formula  space group  case  theory  remark  result
TaNbV2O6  R3  no spin  PBEsol  -  density of states within about 0.2 eV of the Fermi level 0.964 states/eV per atom; energy relative to the ferromagnetic start 184.3 meV per V atom
Co2Ga2Se5  P-3m1  at 4.5 GPa  LDA  doubtful  density of states within about 0.2 eV of the Fermi level 0.511 states/eV per atom
Rh4InAl3  P4/mmm  -3% biaxial strain in the (001) plane  LDA  -  density of states within about 0.2 eV of the Fermi level 0.279 states/eV per atom
BaPtCdGa2  I-4m2  -2.25% uniaxial strain along [110]  HSE06  -  density of states within about 0.2 eV of the Fermi level 0.525 states/eV per atom
Ag5Au2  I4/mmm  -  r2SCAN  -  density of states within about 0.2 eV of the Fermi level 0.270 states/eV per atom; shear modulus (Hill average) 28.86 GPa; Young's modulus (Hill average) 79.89 GPa; elastic constant C11 159.6 GPa; elastic constant C12 76.09 GPa; elastic constant C13 106.8 GPa
Zr3Co2Cu  P4/mmm  +1% biaxial strain in the (001) plane, other dimensions held  r2SCAN  -  density of states within about 0.2 eV of the Fermi level 0.924 states/eV per atom; energy relative to the unstrained cell 3.024 meV/atom; mean in-plane stress, positive in tension 3.207 GPa
ZrPt2  Immm  -  PBEsol  -  density of states within about 0.2 eV of the Fermi level 0.604 states/eV per atom; mean Fermi velocity 3.752 10⁵ m/s; shear modulus (Hill average) 46.74 GPa; Young's modulus (Hill average) 130.4 GPa; Poisson's ratio (Hill average) 0.395
PbSnZn2Te4  C2/m  -  MS-PBEl  -  density of states within about 0.2 eV of the Fermi level 0.267 states/eV per atom
V2Se3  R-3c  -  r2SCAN  -  density of states within about 0.2 eV of the Fermi level 0.831 states/eV per atom
D022 VAl3  -  +2.4% shear strain between [100] and [001]  r2SCAN  -  density of states within about 0.2 eV of the Fermi level 0.214 states/eV per atom; mean Fermi velocity 2.031 10⁵ m/s; energy relative to the unstrained cell 3.010 meV/atom; shear stress 2.792 GPa
Ir8Cu  I4/mmm  -  MS-B86bl  -  density of states within about 0.2 eV of the Fermi level 1.093 states/eV per atom
VTaCTe2  P3m1  -  rVV10  -  density of states within about 0.2 eV of the Fermi level 0.453 states/eV per atom
Fe2Ir5Ni2Si  P4/mmm  -  PBEsol  doubtful  density of states within about 0.2 eV of the Fermi level 1.164 states/eV per atom
LaRhSi2  Cmcm  +2% uniaxial strain along [010]  r2SCAN  -  density of states within about 0.2 eV of the Fermi level 0.504 states/eV per atom; energy relative to the unstrained cell 3.266 meV/atom; uniaxial stress, positive in tension 2.852 GPa
Sc2Ni3MnGe4  P-4m2  -  r2SCAN  -  density of states within about 0.2 eV of the Fermi level 0.457 states/eV per atom; spin polarisation near the Fermi level 12.99 %; largest spin moment on one atom 3.472 μB
HfFeBC  P4/nmm  +3% biaxial strain in the (001) plane  OFR2  not the ground state  density of states within about 0.2 eV of the Fermi level 0.310 states/eV per atom; spin polarisation near the Fermi level -46.64 %; largest spin moment on one atom 1.444 μB